Computed values

Formula  Space group  Case  Functional  Remark  Formation energy [eV per atom]
ordered ZrMo0.5W0.5N2  P-6m2, No. 187  superlattice with 2/2 periodicity  DFT (PBEsol)  doubtful: it includes the strain energy of another functional's geometry  -1.18
In2Ga2P2BiSb  P3m1, No. 156  superlattice with 2/2 periodicity  DFT (PBEsol)  -  0.01
ordered Hf0.5Zr0.5WN2  P-6m2, No. 187  superlattice with 1/1 periodicity  revTPSS  doubtful: it includes the strain energy of another functional's geometry  -0.96
iron cobalt boride (FeCoB2)  Pmn21, No. 31  -  PET-OMat-S (machine-learned potential)  -  -0.36
HfZrCN  P3m1  3 + 3 superlattice  MACE-MPA-0 (machine-learned potential)  -  -1.26
InSe  -  sheet  DFT-LDA  -  -0.45
ScTlSeS  P21/m  2 + 2 superlattice  DFT (PBEsol)  -  -1.33
CoPdNi  P3m1  -  DFT-LDA  doubtful: it includes the strain energy of another functional's geometry  0.11
NaAsSe2  Cm  -  DFT (PBEsol)  -  -0.49
ordered W0.5Mo0.5Se2  P-6m2, No. 187  -  r2SCAN+rVV10  -  -0.68
ordered Ta0.5Nb0.5WS2Se2  Pm, No. 6  superlattice with 2/2 periodicity  r2SCAN meta-GGA  doubtful: it includes the strain energy of another functional's geometry  -0.93
SnGeSe4  P-3m1  2 + 2 superlattice  PBE+D3(BJ)  -  -0.24
AlBNP  P-6m2, No. 187  -  PET-OMat-S+D3(BJ) (machine-learned potential)  -  -0.47
PbSnPt3TeS  R3m, No. 160  superlattice with 1/1 periodicity  MACE-MPA-0 (machine-learned potential)  -  -0.28
CuAlO2 (cuprous aluminate)  P3m1, No. 156  -  PBE+D3(BJ)  doubtful: it includes the strain energy of another functional's geometry  -1.63
ordered Mo0.5W0.5Si2  P4/mmm, No. 123  superlattice with 1/1 periodicity  PET-OMAD-S (machine-learned potential)  -  -0.52